First-principles data

When W on Zn's site in MgZnO2 in Pmc21 (an ordered alloy, with the pure elements as reservoirs) is calculated with HSE06 (remark: a hybrid suits this metal reservoir poorly; not checked against measurements), the formation energy with Fermi level in mid gap is 0.67 eV, the most stable charge with Fermi level in mid gap is 3 e, the formation energy with Fermi level at valence band top (charge +4) is -6.23 eV, the formation energy with Fermi level at valence band top (charge +3) is -5.13 eV and the formation energy with Fermi level at valence band top (charge +2) is -3.12 eV. When Sb on Al's site in InAl3P4 in P-43m (an ordered alloy, with the pure elements as reservoirs) is calculated with rev-vdW-DF2 with HSE06 band edges (remark: not checked against measurements), the formation energy with Fermi level in mid gap is 2.99 eV and the most stable charge with Fermi level in mid gap is 1 e. We ran r²SCAN+rVV10 with HSE06 band edges on the point defect Re_Ge in triclinic ordered GeSe0.25S0.75 in P-1, #2 (ordered alloy, Wyckoff site 2i with 2 S and 1 Se neighbors at an average distance of 2.48 Å, chemical potentials of the pure elements) (remark: not checked against measurements) and found that its formation energy with Fermi level in mid gap is 1.58 eV and its most stable charge with Fermi level in mid gap is -1 e. When interstitial Ta in Mg3CdTe4 in P-43m (an ordered alloy, with the pure elements as reservoirs) is calculated with HSE06 (remark: a lower state may be missing; a hybrid suits this metal reservoir poorly; not checked against measurements), the formation energy with Fermi level in mid gap is 3.58 eV, the most stable charge with Fermi level in mid gap is 2 e, the formation energy with Fermi level at valence band top (charge +3) is 0.65 eV, the formation energy with Fermi level at valence band top (charge +2) is 0.83 eV, the formation energy with Fermi level at valence band top (charge +1) is 2.67 eV and the formation energy with Fermi level at valence band top (charge 0) is 5.20 eV. When I on Sb's site in Al2SbAs in P-4m2 (an ordered alloy, with the pure elements as reservoirs) is calculated with rev-vdW-DF2 with HSE06 band edges (remark: not checked against measurements), the formation energy with Fermi level in mid gap is 0.93 eV and the most stable charge with Fermi level in mid gap is 2 e. We ran HSE06 on the point defect W_Zn in cubic ordered Mg0.25Zn0.75Se in P-43m, #215 (ordered structure, atoms exchanged with the bulk elements) (remark: a hybrid suits this metal reservoir poorly; not checked against measurements) and found that its formation energy with Fermi level in mid gap is 4.16 eV, its most stable charge with Fermi level in mid gap is 1 e, its formation energy with Fermi level at valence band top (charge +2) is 1.59 eV, its formation energy with Fermi level at valence band top (charge +1) is 2.84 eV and its formation energy with Fermi level at valence band top (charge 0) is 4.74 eV.